We ran transition-state theory on optB88-vdW//r2SCAN+rVV10 on the reaction O-H* + Hf(NEtMe)4 → O-Hf(NEtMe)3* + HNEtMe (Hf(NEtMe)4 = tetrakis(ethylmethylamido)hafnium) on dried amorphous SiO$_2$ surface exposing strained Si sites (free OH density 1.4 nm⁻²) (1.45 nm² cell, gas at 10 Pa) (remark: r2SCAN+rVV10 missed its lab check on sticking probabilities; no saddle was found; one patch of a glass that a learned potential made; the path is probably at a poor site; the slab has a lower form) and found that its log10 of the net rate per site in s⁻¹, ignoring competing reactions (150 °C) is 1.6, its log10 of the net rate per site in s⁻¹, ignoring competing reactions (250 °C) is 3.9 and its log10 of the net rate per site in s⁻¹, ignoring competing reactions (350 °C) is 4.0.

When HfCl4 adsorbed on a full inhibitor layer of (dimethylamino)trimethylsilane (bound by SiMe3(NMe2) → SiC3H9* + C2H6N*; 1.1 per nm²) on Mo(110)-(2×1)-O (0.5 ML, threefold hollow sites) (1.82 nm² cell, gas at 10 Pa) is calculated with transition-state theory on rev-vdW-DF2//r2SCAN+rVV10 (remark: not checked against measurements; with estimated vibrations), the log10 of the equilibrium fractional coverage by the intact molecule, ignoring reactions (250 °C) is -3.9.

We ran transition-state theory on ωB97M-V//r2SCAN+rVV10 on the reaction N-H* + HfCp(NMe2)3 → N-Hf(C5H5)(NMe2)2* + HNMe2 (HfCp(NMe2)3 = (cyclopentadienyl)tris(dimethylamido)hafnium) on NH$_2$/NH-terminated amorphous Si$_3$N$_4$ (4.3 NH$_2$/nm², 4.3 NH/nm²) (1.16 nm² cell, gas at 10 Pa) (remark: r2SCAN+rVV10 missed its lab check on sticking probabilities; a lower, reacted state exists; its edge-sharing tetrahedra may be unusually reactive; one patch of a glass that a learned potential made; the slab has a lower form) and found that its log10 of the net rate per site in s⁻¹, ignoring competing reactions (150 °C) is 2.2, its log10 of the net rate per site in s⁻¹, ignoring competing reactions (250 °C) is 1.0, its log10 of the net rate per site in s⁻¹, ignoring competing reactions (350 °C) is 0.2 and its log10 of the net rate per site in s⁻¹, ignoring competing reactions (450 °C) is -0.4.

We ran transition-state theory on optB88-vdW//r2SCAN+rVV10 on the reaction Ru(tmm)(CO)3 → Ru(tmm)(CO)2* + CO* (Ru(tmm)(CO)3 = tricarbonyl(trimethylenemethane)ruthenium) at a full inhibitor layer of 1-octanethiol (bound by OctSH → C8H17S* + ½ H2; 5.6 per nm²) on clean TiN (100) facet (1.78 nm² cell, gas at 10 Pa) (remark: not checked against measurements; from a constrained structure, not a true saddle; the final products' energy is unknown; with estimated vibrations) and found that its log10 of the net rate per site in s⁻¹, ignoring competing reactions (150 °C) is -78.6, its log10 of the net rate per site in s⁻¹, ignoring competing reactions (250 °C) is -64.1 and its log10 of the net rate per site in s⁻¹, ignoring competing reactions (350 °C) is -54.1.

We ran transition-state theory on HSE06-D3(BJ)//r2SCAN+rVV10 on tetrakis(dimethylamido)hafnium adsorbed on a full inhibitor layer of pinacolborane (bound by HBpin + H* → BC6H12O2* + H2; 3.3 per nm²) on a-HfO$_2$ slab with 6.7 surface OH per nm² (1.19 nm² cell) (remark: not checked against measurements; one patch of a glass that a learned potential made; with estimated vibrations) and found that its log10 of the rate constant of molecular desorption in s⁻¹ (150 °C) is 12.3.

We ran r2SCAN+rVV10 on the reaction HfCl4 → HfCl3* + Cl* at a full inhibitor layer of p-toluidine (bound by toluidine → C7H8N* + ½ H2; 1.9 per nm²) on bare Ru(0001) surface (1.57 nm² cell) (remark: an unconfirmed saddle; the inhibitors move aside, over an unknown barrier) and found that its Bader charge of the reacting Ru atom at the transition state is -0.15 e, its Bader charge of the reacting Hf atom at the transition state is 2.17 e and its Bader charge of the reacting Cl atom at the transition state is -0.52 e.

We ran optB88-vdW//r2SCAN+rVV10 on the reaction O-H* + Hf(NEtMe)4 → O-Hf(NEtMe)3* + HNEtMe (Hf(NEtMe)4 = tetrakis(ethylmethylamido)hafnium) on hydroxylated wurtzite ZnO(0001), with 5.6 bridging OH per nm² (1.08 nm² cell) (remark: r2SCAN+rVV10 missed its lab check on barriers; crowded by its periodic images; other bonds change too; the polar slab has an unscreened field) and found that its transition-state energy (relative to the separated reactants) is -2.66 eV.

We ran transition-state theory on HSE06-D3(BJ)//r2SCAN+rVV10 on the reaction O-H* + Ru(EtCp)2 → O-Ru(EtCp)* + EtCpH (Ru(EtCp)2 = bis(ethylcyclopentadienyl)ruthenium) on (0001) facet of hexagonal La$_2$O$_3$ bearing 10.0 hydroxyl (OH) groups per square nanometer (1.20 nm² cell, gas at 10 Pa) (remark: not checked against measurements; the slab has a lower form; the surface has many forms, and lower ones may exist) and found that its Arrhenius activation energy of desorption of the gaseous product (250 °C) is 0.67 eV and its log10 of the rate constant of desorption of the gaseous product in s⁻¹ (250 °C) is 12.6.

We ran transition-state theory on r2SCAN+rVV10 on the reaction [C6H5O]* + Hf(NMe2)4 → NMe2* + [C6H5O]Hf(NMe2)3* (Hf(NMe2)4 = tetrakis(dimethylamido)hafnium) at a full inhibitor layer of phenol (bound by phenol → C6H5O* + ½ H2; 2.7 per nm²) on bare W(110) surface (1.48 nm² cell, gas at 10 Pa) (remark: not checked against measurements; an unconfirmed saddle; with estimated vibrations) and found that its log10 of the prefactor of the reaction from the adsorbed state in s⁻¹ (250 °C) is 8.5 and its log10 of the rate constant of the reaction from the adsorbed state in s⁻¹ (250 °C) is -2.7.

When the initial uptake of dichlorobis(cyclopentadienyl)hafnium with no inhibitor on disordered RuO$_2$ layer with 3.8 OH per nm² on Ru(0001), modelling ruthenium's native oxide, vs. non-crystalline SiO$_2$ with 4.1 OH per nm² (precursor at 10 Pa) is calculated with transition-state theory on rev-vdW-DF2//r2SCAN+rVV10 (no better than guessing on published processes) (remark: this method missed its lab check on sticking probabilities; first steps on ideal surfaces, not a film's selectivity; one patch of a glass that a learned potential made; the reference surface relaxed to a lower form; the slab has a lower form; this approach missed its lab check on selectivity; uptake on SiO2 may be too low), the log10 of the uptake rate on oxidised Ru over that on SiO2 (150 °C) is 3.8, the log10 of the uptake rate on oxidised Ru over that on SiO2 (250 °C) is 4.2 and the log10 of the uptake rate on oxidised Ru over that on SiO2 (350 °C) is 4.1.

When the reaction C4H3S* + H2O → thiophene + OH* at a full inhibitor layer of thiophene (bound by thiophene → C4H3S* + ½ H2; 4.7 per nm²) on bare Cu(111) surface (1.48 nm² cell, gas at 10 Pa) is calculated with transition-state theory on rev-vdW-DF2//r2SCAN+rVV10 (remark: r2SCAN+rVV10 missed its lab check on layers' densities and losses; the reference surface relaxed to a lower form; the surface rearranged as it relaxed), the Arrhenius activation energy of desorption of the gaseous product (250 °C) is 0.43 eV and the log10 of the rate constant of desorption of the gaseous product in s⁻¹ (250 °C) is 11.6.

We ran transition-state theory on optB88-vdW//r2SCAN+rVV10 on the reaction BuSH → SBu* + H* (by S-H scission, on the surface's metal atoms; BuSH = butanethiol) on bare cubic-phase TaN(100) with a distortion (1.54 nm² cell, gas at 10 Pa) (remark: r2SCAN+rVV10 missed its lab check on sticking probabilities; a structure isn't fully relaxed; its electronic state is in doubt; the ideal slab's distortion is peculiar to this cell) and found that its log10 of the net rate per site in s⁻¹, ignoring competing reactions (150 °C) is 4.4, its log10 of the net rate per site in s⁻¹, ignoring competing reactions (250 °C) is 4.4, its log10 of the net rate per site in s⁻¹, ignoring competing reactions (350 °C) is 4.3 and its log10 of the net rate per site in s⁻¹, ignoring competing reactions (450 °C) is 4.3.